SCAN run on lead tungsten rhenium oxide (Pb2WReO6) in Fm-3m finished: magnetization M = 0.11 μB/atom
WC run on manganese ferrite in Fd-3m finished: magnetization M = 1.00 μB/atom; vs expt.: saturation moment per atom = 0.714 μB (extrapolated to 0 K)